First-principles data

Within r2SCAN+rVV10, Cs4(O2)F3 [C2/c] is found to have a calculated band gap of 0.9 eV.
BiSnY₄Se₂ [P2/m, monoclinic] was studied in r2SCAN+rVV10, where its states at the Fermi level equals 0.26 per eV per atom.
Within r2SCAN, Sn₂InMg₉ [P4/mmm, tetragonal] is found to have a width of hyperbolic range of 0.00 eV and a mean interband ε2 from 800 to 2500 nm of 31.
Within HSE06, Ni2Mn3Sb(PO4)6 [P1] is found to have a sizes of the largest moments within atomic spheres (Mn) of 3.31 μB and a sizes of the largest moments within atomic spheres (Ni) of 1.77 μB.
ordered Sc₂Ge₀.₅Si₀.₅C [P-6m2, hexagonal] was studied in r2SCAN, where its nearest neighbours (Sc–C) equals 2.27 Å, its nearest neighbours (Sc–Si) equals 2.94 Å and its nearest neighbours (Sc–Ge) equals 2.97 Å.
VCoRuRh [Pmmm] was studied in r2SCAN, where its elastic constant (C44) equals 189 GPa, its elastic constant (C55) equals 176 GPa and its elastic constant (C66) equals 181 GPa.
Within r2SCAN+rVV10, MoTa₃SeS₇ [R3m, rhombohedral] is found to have a log moment slope with log volume of 1.69 and a hydrostatic bulk modulus of 38.7 GPa.
Within r2SCAN+rVV10, ordered LaSb₀.₅P₀.₅ [P4/mmm, tetragonal] is found to have an interband ε2 (0.5 eV) of 9.5, an interband ε2 (0.75 eV) of 12, an interband ε2 (1 eV) of 10, an interband ε2 (1.25 eV) of 9.2, an interband ε2 (1.5 eV) of 9.5 and an interband ε2 (2 eV) of 8.4.
Within r2SCAN+rVV10, NpInBa₂S₆ [P2₁/c, monoclinic] is found to have an energy above hull of 65 meV/atom, a cohesive energy of 4.79 eV/atom, a density of 5.23 g/cm³ and a formation energy with spin-orbit coupling of -1.749 eV/atom.
MnYCsS₃ [Cmcm, orthorhombic] was studied in r2SCAN+rVV10, where its hole mass (along a) equals 4.0 m_e, its hole mass (along b) equals 5.4 m_e and its hole mass (along c) equals 5.6 m_e.
Cs3NaTe2 [Ibam] was studied in r2SCAN+rVV10, where its volume equals 47 Å³/atom.
Within r2SCAN, Ir₃ZrSi₂ [C2/m, monoclinic] is found to have a states at the Fermi level of 0.45 per eV per atom.
GaIrFe₂ [F-43m, cubic] was studied in r2SCAN, where its magnetisation equals 1.30 T and its spin polarisation at Fermi level equals -45 %.
Within r2SCAN+rVV10, IrNi₂Te₆ [P-31m, trigonal] is found to have an interband ε2 (3 eV) of 11 and an interband ε2 (5 eV) of 6.7.
Within r2SCAN+U, PbCrO₄B [Pnma, orthorhombic] is found to have a bulk modulus of 87 GPa.
Al₃GaW₃Ge₂ [C2, monoclinic] was studied in r2SCAN, where its calculated band gap equals 0.0 eV.